| Crystal | System | Method | Remark | Result |
|---|---|---|---|---|
| 6-atom Mg cluster on H-covered Si(100)-(2×1), each dimer atom bearing one H | lowest form found, unreacted with the surface | PBEsol | the same calculation in r2SCAN+rVV10 missed its lab check; the intact adatom is only metastable; a larger cell may hold a lower, longer shape; rests on an intact structure that is metastable against reacting with the surface | per-atom dissociation energy of the supported cluster into isolated adatoms 0.24 eV; E$_{detach}$ (one atom to an isolated adatom) 0.11 eV |
| In_5/Ge(100)-p(2×2), clean, asymmetric dimers | lowest form found, unreacted with the surface | rev-vdW-DF2 | the same calculation in r2SCAN+rVV10 missed its lab check; a cluster changed between flat and heaped in this method; the flat form isn't level | per-atom dissociation energy of the supported cluster into isolated adatoms 0.12 eV; E$_{bind}$ per atom, free-atom reference (positive = stable) 2.57 eV; dissociation energy into adsorbed 3-atom and 2-atom clusters 0.22 eV |